First-principles data

Ga5PAs3Sb (010) surface (space group Cm, no. 8), 8.1 Å slab by DFT-r2SCAN -> conduction band minimum below the vacuum level 3.94 eV
cobalt phosphoselenide (001) surface (space group P213, no. 198), 13.8 Å slab by DFT-r2SCAN -> conduction band minimum below the vacuum level 4.82 eV
FrAuI2Cl (100) surface (space group I4/mmm, no. 139), 16.2 Å slab by DFT-r2SCAN -> conduction band minimum below the vacuum level 4.97 eV
Bi2Sb2STe5 (space group P2/m, no. 10), isolated sheet, 2 ML by r²SCAN+rVV10 -> conduction band minimum below the vacuum level 4.49 eV
GeSbTe3 (space group R-3, no. 148), isolated sheet, 2 ML by HSE06+D3 -> conduction band minimum below the vacuum level 4.13 eV
La2GeS5 (100) surface (space group Pbam, no. 55), 3.9 Å slab by DFT-r2SCAN -> conduction band minimum below the vacuum level 5.15 eV
CsAuSe3 (space group C2/c), (100) surface, 9.1 Å film by DFT-HSE06 -> conduction band minimum below the vacuum level 3.03 eV
NaO2Cl (100) surface (space group C2/c, no. 15), 11.6 Å slab by DFT-PBEsol -> conduction band minimum below the vacuum level 2.57 eV
RbNbCl6 (space group R-3), (11-20) surface, 14.1 Å film by DFT-HSE06 -> conduction band minimum below the vacuum level 5.04 eV
B4PAs2Sb (11-20) surface (space group R3m, no. 160), 3.4 Å slab by r²SCAN+rVV10 -> conduction band minimum below the vacuum level 4.12 eV
MnRhCl6 (space group C2, no. 5), isolated sheet, 1-layer by DFT (LDA) -> conduction band minimum below the vacuum level 6.19 eV
In4HgSe3 (110) surface (space group Pmn21, no. 31), 12.0 Å slab by HISS -> conduction band minimum below the vacuum level 3.76 eV
L12 titanium trialuminide (111) surface, 4.6 Å slab by DFT-HSE06 (remark: doubtful) -> conduction band minimum below the vacuum level 4.23 eV
Cu2CdGeS4 (space group I-42m), (100) surface, 5.5 Å film by DFT-HSE06 -> conduction band minimum below the vacuum level 4.47 eV
PbClI (100) surface (space group P4/nmm, no. 129), 9.5 Å slab by r²SCAN+rVV10 -> conduction band minimum below the vacuum level 3.68 eV
K3Cl2I (space group P-3m1), (11-20) surface, 9.2 Å film by N12-SX -> conduction band minimum below the vacuum level 1.35 eV